Computed values

* amorphous form of InGaZnO4, O atom (neighbours Ga at 1.84 Å (which has 3 O), Zn at 1.95 Å (5 O), Zn at 1.98 Å (5 O); 2.53 Å from the defect) at an O vacancy (charge 0; the missing O was bonded to 1 In, 1 Ga and 2 Zn; nearest metals Ga at 1.5 Å, Zn at 1.7 Å, In at 2.3 Å, Zn at 2.6 Å and Zn at 3.3 Å): r2SCAN with half a core hole (remark: such values missed their lab check; a learned potential made the glass) change in oxygen K-edge X-ray absorption onset energy from that of the same atom without the defect -0.49 eV, defect-induced shift of the same atom's O K-edge absorption centroid 0.00 eV